Simulation summary

Within PET-OMat-S (machine-learned potential), NiPtSi₂ [Pmn2₁, no. 31] (+2.4% strain applied along the [100] axis) is found to have an average volume per atom of 13.9 Å^3/atom.
ScB₅P₆ [P6̄2m, no. 189] was studied in PBE+D3(BJ), where its average DOS within approximately ±0.4 eV of the Fermi level equals 0.170 states/eV per atom.
Within DFT (PBEsol), Mn₂Ba₃O₈ [R3̄m, no. 166] (remark: doubtful) is found to have a hole effective mass (harmonic mean over directions) of 4.345 m_0.
FeGeSi [Fmmm, no. 69] ((001)-plane biaxial strain: -1.5%) was studied in DFT-LDA, where its average DOS within approximately ±0.4 eV of the Fermi level equals 0.425 states/eV per atom and its maximum atom-resolved spin moment equals 1.214 Bohr magnetons.